First-principles data

1. La2PtS [R-3m]: DFT-LDA volume per atom 25.4 A^3/atom
2. RuRh2Ga3 [P4/mmm]: DFT-LDA volume per atom 13.1 A^3/atom
3. Zr3Ti3Ge2As [P-62m], +2% biaxial strain parallel to (0001), zero out-of-plane strain: DFT (PBEsol) wavenumber of the lowest-lying optical phonon at the Brillouin zone centre (negative if imaginary) 131.4 cm^-1
4. Lu [P63/mmc], +3% biaxial strain in the (11-20) plane, other dimensions held: DFT (r2SCAN) (remark: without LO-TO splitting) highest optical phonon frequency at Γ 114 cm^-1
5. Li2LaAlO4 [I-42m], +1.6% biaxial strain in the (110) plane: HSE06+BSE (remark: doubtful) ground-state direct-exciton binding energy 0.980 eV, E_opt (first bright exciton) 5.785 eV, real part of the complex refractive index at 589 nm with excitonic effects 1.965
6. ZrMoN [P31m]: PET-OMat-S (machine-learned potential) volume per atom 13.9 A^3/atom
7. WNb5 [Cmmm]: hybrid DFT (HSE06) mean density of states in a window of roughly ±0.2 eV centred on EF 0.986 states/eV per atom
8. TiSnPtS6 [R3], (0001) biaxial strain, ε = +1.2%: DFT (r2SCAN) calculated lowest direct bandgap 0.958 eV
9. MgBi2 [I4122]: DFT (r2SCAN) calculated bandgap energy 0.33 eV
10. Si3As4 [P63/m]: PET-OMat-S (machine-learned potential) wavenumber of the lowest-lying optical phonon at the Brillouin zone centre (negative if imaginary) -86.69 cm^-1
11. Cu5InP [P4/mmm]: DFT (PBEsol) wavenumber of the lowest-lying optical phonon at the Brillouin zone centre (negative if imaginary) 91.08 cm^-1, phonon resistivity ρph perpendicular to c at T = 300 K 8.753 μΩ-cm, phonon-limited resistivity along the c axis at 300 K 10.76 μΩ-cm, λep 0.297, electronic mean free path ℓ at 300 K 13.22 nm
12. Mg2PN3 [Cmc21], +1% strain along [001], no Poisson relaxation: HSE06+BSE ground-state direct-exciton binding energy 0.562 eV, real part of the complex refractive index at 589 nm with excitonic effects 2.096
13. Al3AsSb2 [P3m1]: hybrid DFT (HSE06) electron effective mass 0.13 m_e
14. AgAl [P4/mmm]: LAK mean density of states in a window of roughly ±0.2 eV centred on EF 0.332 states/eV per atom, average Fermi velocity 10.44 10⁵ m/s, direction-averaged Drude plasma frequency 8.229 eV, in-plane Drude plasma frequency 8.380 eV, c-axis Drude plasma frequency 7.917 eV, ⟨ρλ⟩ (orientational average) 8.896 10⁻¹⁶ Ω m²
15. Mg4ZnO5 [I4/m]: PET-MAD-S 1.6 (machine-learned potential) elastic stiffness constant C44 142.9 GPa, νH 0.201, longitudinal wave speed cL in a polycrystal 8.677 km/s, polycrystalline transverse sound velocity 5.308 km/s, Debye temperature from elastic constants 828.3 K
16. 2H-BaNiO3 [P63/mmc], -1.5% biaxial strain in the (10-10) plane: DFT (r2SCAN) c-axis length 4.707 Å, theoretical density 6.265 g/cm^3, mean nearest-neighbour distance 2.046 Å, shortest center-to-vertex distance in the Ba coordination polyhedron 2.790 Å, maximum distance from Ba to its first-shell neighbors 2.993 Å, εzz (z normal to the (10-10) plane) 0.933 %; vs experimental value: unstrained BaNiO3 (two-layer hexagonal, P63/mmc): c = 4.83 Å